First-principles data

bare Ru(0001), ordered monolayer of the phosphonic acid C4H11O3P (R-PO(OH)2 → RPO3* + H2, R = butyl), 3.97 molecules per nm², 1 per cell by rev-vdW-DF2 (remark: not checked against measurements) → SAM formation energy per molecule vs the unfunctionalized surface and gas-phase precursor (negative if exothermic) -2.23 eV, reaction energy per unit area relative to the uncoated surface and gas-phase molecules (negative = favorable) -8.8 eV/nm², Φ_bare 5.35 eV
bare Cu2O(111), ordered monolayer of the phosphonic acid C6H2F5O3P (R-PO(OH)2 → RPO3H* + H*, R = pentafluorophenyl, H* on a surface anion), 2.15 molecules per nm², 2 per cell by optB88-vdW on rev-vdW-DF2 geometries (remark: not checked against measurements; a non-stoichiometric surface may be more stable; a proton has passed between the heads, so the equation gives their average form; includes a rearrangement of the surface) → SAM formation energy per molecule vs the unfunctionalized surface and gas-phase precursor (negative if exothermic) -2.81 eV
Al2O3(0001) (α phase, clean surface), ordered monolayer of the phosphonic acid C10H6F17O3P (R-PO(OH)2 → RPO3H* + H*, R = 1H,1H,2H,2H-perfluorodecyl, H* on a surface anion), grafting density 3.41 molecules/nm², 2 per simulation cell by r²SCAN+rVV10 on rev-vdW-DF2 geometries (remark: not checked against measurements; protons moved, so the layer isn't quite the equation's product; includes a rearrangement of the surface) → SAM formation energy per molecule vs the unfunctionalized surface and gas-phase precursor (negative if exothermic) -4.57 eV
pristine Cu(111), ordered monolayer of the phosphonic acid C4H11O3P (R-PO(OH)2 → RPO3* + H2, R = butyl), grafting density 4.55 molecules/nm², 1 per simulation cell by rev-vdW-DF2 (remark: not checked against measurements) → SAM formation energy per molecule vs the unfunctionalized surface and gas-phase precursor (negative if exothermic) -0.87 eV, reaction energy per unit area relative to the uncoated surface and gas-phase molecules (negative = favorable) -4.0 eV/nm², Φ_bare 5.08 eV
clean TiN(100) surface, ordered monolayer of the amine C8H19N (R-NH2 → RNH2*, R = octyl), grafting density 4.48 molecules/nm², 2 per simulation cell by rev-vdW-DF2 (remark: not checked against measurements) → SAM formation energy per molecule vs the unfunctionalized surface and gas-phase precursor (negative if exothermic) -1.41 eV, reaction energy per unit area relative to the uncoated surface and gas-phase molecules (negative = favorable) -6.3 eV/nm², Φ_bare 3.19 eV
bare Mo(110), ordered monolayer of the phosphonic acid C10H6F17O3P (R-PO(OH)2 → RPO3H* + ½ H2, R = 1H,1H,2H,2H-perfluorodecyl), 2.86 molecules per nm², 1 per cell by optB88-vdW on rev-vdW-DF2 geometries (remark: not checked against measurements) → SAM formation energy per molecule vs the unfunctionalized surface and gas-phase precursor (negative if exothermic) -3.93 eV
pristine Pt(111), ordered monolayer of the thiol C6H6S (R-SH → RS* + ½ H2, R = phenyl), grafting density 5 molecules/nm², 2 per simulation cell by r²SCAN+rVV10 on rev-vdW-DF2 geometries (remark: not checked against measurements) → SAM formation energy per molecule vs the unfunctionalized surface and gas-phase precursor (negative if exothermic) -1.68 eV, Φ_bare 5.83 eV
pristine W(110), ordered monolayer of the sulfonic acid C6H6O3S (R-SO3H → RSO3* + ½ H2, R = phenyl), grafting density 4.04 molecules/nm², 2 per simulation cell by rev-vdW-DF2 (remark: not checked against measurements) → SAM formation energy per molecule vs the unfunctionalized surface and gas-phase precursor (negative if exothermic) -2.79 eV, reaction energy per unit area relative to the uncoated surface and gas-phase molecules (negative = favorable) -11.3 eV/nm², Φ_bare 5.10 eV
bare monoclinic ZrO2(-111), ordered monolayer of the phosphonic acid C2H7O3P (R-PO(OH)2 → RPO3H* + H*, R = ethyl, H* on a surface anion), 2.25 molecules per nm², 1 per cell by optB88-vdW on rev-vdW-DF2 geometries (remark: not checked against measurements; protons moved, so the layer isn't quite the equation's product) → SAM formation energy per molecule vs the unfunctionalized surface and gas-phase precursor (negative if exothermic) -3.67 eV
H-terminated Ge(100)-(2×1) (one H per dimer atom), ordered monolayer of the alkene C20H40 (Ge-H* + R-CH=CH2 → Ge-CH2CH2R*, R = octadecyl), grafting density 3.13 molecules/nm², 1 per simulation cell by r²SCAN+rVV10 on rev-vdW-DF2 geometries (remark: not checked against measurements) → SAM formation energy per molecule vs the unfunctionalized surface and gas-phase precursor (negative if exothermic) -3.00 eV
bare (101)-oriented anatase TiO2 substrate, ordered monolayer of the thiol C12H23F3S (R-SH → RS* + H*, R = 12,12,12-trifluorododecyl, H* on a surface anion), grafting density 3.88 molecules/nm², 3 per simulation cell by rev-vdW-DF2 (remark: not checked against measurements; protons moved, so the layer isn't quite the equation's product) → SAM formation energy per molecule vs the unfunctionalized surface and gas-phase precursor (negative if exothermic) -1.69 eV, reaction energy per unit area relative to the uncoated surface and gas-phase molecules (negative = favorable) -6.5 eV/nm²
bare monoclinic HfO2(-111), ordered monolayer of the phosphonic acid C18H39O3P (R-PO(OH)2 → RPO3H* + H*, R = octadecyl, H* on a surface anion), 2.29 molecules per nm², 1 per cell by r²SCAN+rVV10 on rev-vdW-DF2 geometries (remark: not checked against measurements; protons moved, so the layer isn't quite the equation's product) → SAM formation energy per molecule vs the unfunctionalized surface and gas-phase precursor (negative if exothermic) -5.37 eV
H-terminated Si(100)-(2×1) (one H per dimer atom), ordered monolayer of the alkyne C20H38 (Si-H* + R-C≡CH → Si-CH=CHR*, R = octadecyl), grafting density 3.38 molecules/nm², 2 per simulation cell by optB88-vdW on rev-vdW-DF2 geometries (remark: not checked against measurements) → SAM formation energy per molecule vs the unfunctionalized surface and gas-phase precursor (negative if exothermic) -4.11 eV
pristine Au(111), ordered monolayer of the phosphonic acid C4H11O3P (R-PO(OH)2 → RPO3H* + ½ H2, R = butyl), grafting density 3.92 molecules/nm², 2 per simulation cell by BEEF-vdW on rev-vdW-DF2 geometries (remark: not checked against measurements; without the herringbone reconstruction) → SAM formation energy per molecule vs the unfunctionalized surface and gas-phase precursor (negative if exothermic) -0.18 eV, Φ_bare 5.39 eV
bare (001)-oriented monoclinic WO3 surface, ordered monolayer of the carboxylic acid C9H18O2 (R-COOH → RCOO* + H*, R = octyl, H* on a surface anion), grafting density 1.84 molecules/nm², 1 per simulation cell by BEEF-vdW on rev-vdW-DF2 geometries (remark: not checked against measurements; protons moved, so the layer isn't quite the equation's product) → SAM formation energy per molecule vs the unfunctionalized surface and gas-phase precursor (negative if exothermic) -1.37 eV
pristine Co(0001), ordered monolayer of the phosphonic acid C2H7O3P (R-PO(OH)2 → RPO3H* + ½ H2, R = ethyl), grafting density 3.81 molecules/nm², 1 per simulation cell by BEEF-vdW on rev-vdW-DF2 geometries (remark: not checked against measurements) → SAM formation energy per molecule vs the unfunctionalized surface and gas-phase precursor (negative if exothermic) -1.20 eV, Φ_bare 5.13 eV
α-quartz SiO2(0001) with 9.7 geminal silanols per nm², ordered monolayer of the silanetriol C6H7F9O3Si (O-H* + R-Si(OH)3 → O-Si(OH)2R* + H2O, R = 1H,1H,2H,2H-perfluorohexyl), 3.25 molecules per nm², 2 per cell by optB88-vdW on rev-vdW-DF2 geometries (remark: not checked against measurements; the silanes aren't cross-linked) → SAM formation energy per molecule vs the unfunctionalized surface and gas-phase precursor (negative if exothermic) -1.08 eV
bare rutile SnO2(110), ordered monolayer of the phosphonic acid C18H39O3P (R-PO(OH)2 → RPO3H* + H*, R = octadecyl, H* on a surface anion), grafting density 4.66 molecules/nm², 2 per simulation cell by r²SCAN+rVV10 on rev-vdW-DF2 geometries (remark: not checked against measurements; sensitive to the slab's thickness; not every molecule is bonded to the surface; protons moved, so the layer isn't quite the equation's product) → SAM formation energy per molecule vs the unfunctionalized surface and gas-phase precursor (negative if exothermic) -4.35 eV
bare wurtzite ZnO(10-10), ordered monolayer of the phosphonic acid C12H27O3P (R-PO(OH)2 → RPO3H* + H*, R = dodecyl, H* on a surface anion), grafting density 2.39 molecules/nm², 2 per simulation cell by rev-vdW-DF2 (remark: not checked against measurements) → SAM formation energy per molecule vs the unfunctionalized surface and gas-phase precursor (negative if exothermic) -4.07 eV, reaction energy per unit area relative to the uncoated surface and gas-phase molecules (negative = favorable) -9.7 eV/nm²